YPt₂Al (R3̄m), (112̄0) slab, slab thickness = 6.5 Å by DFT (PBEsol) -> surface energy 1.58 J/m2
Ca₂Mg₂Cu, (112̄0)-oriented slab, thickness t ≈ 8 Å (ordered-cell indices) by DFT (PBEsol) -> lattice constant a 6.119 Å, lattice constant b 8.039 Å, mean distance to the nearest neighbour 2.782 Å, height between the outermost atoms 5.269 Å
Ba2LaNbO6 (C2/m), Lu substituting for Ba, 1 in 6 by HSE06 hybrid DFT (remark: doubtful: the cells may be in different spin or electronic states, so their differences needn't come from the stated change) -> computed widest gap near the Fermi level 4.707 eV
In₃N₂P (Cmc2₁), Mg_In (site 3 of 3), site fraction 1/12 by DFT-LDA (remark: doubtful: it includes the strain energy of another functional's geometry) -> substitution energy -0.79 eV
Sc3Ni2Ga (P4/mmm) by DFT (PBEsol) -> volume 16.2 Å³/atom
Au₂GaSb (I4̄2d), (110) slab, slab thickness = 9.6 Å by HISS -> density of states within about 0.2 eV of the Fermi level 0.356 states/eV per atom
In₂Ga₃P₄As (Cm), In_Ga× (site 1 of 3), 30 atoms per supercell, pure elements as reference by PBEsol+D3(BJ) (remark: doubtful: it includes the strain energy of another functional's geometry) -> defect formation energy 0.18 eV
Sr₂ScBiO₆ (P2₁/c) by SevenNet-0 (machine-learned potential) -> energy of formation -2.47 eV/atom
luberoite (Pt₅Se₄) by r2SCAN+SOC -> density of states within about 0.4 eV of the Fermi level 0.305 states/eV per atom
Zr₆PtGe₂ (P31m), Va_Zr× (4-fold site), 27-atom simulation cell by optB86b-vdW -> density of states within about 0.4 eV of the Fermi level 0.970 states/eV per atom
TaSi2 (P3212) by DFT (PBEsol) -> density of states within about 0.4 eV of the Fermi level 0.307 states/eV per atom
PdAuSb2 (P-3m1) by HSE06 hybrid DFT -> computed band gap 0.00 eV